single NH$_{3}$ molecule on freestanding single-layer 1H-MoS$_{2}$ with a V_MoS6 vacancy complex (one Mo and all six neighbouring S removed) by rev-vdW-DF2 on r2SCAN+rVV10 geometries (remark: r2SCAN+rVV10 missed its lab check on the few such cases measured; the empty opening is metastable; the gas bonds to the opening on its way, and may stay there; the molecule can also react with the sheet; partly strain, at r2SCAN+rVV10's lattice constant; only a gas that has settled in a well meets a barrier) → saddle-point energy for passage through the sheet, referenced to the gas phase -1.12 eV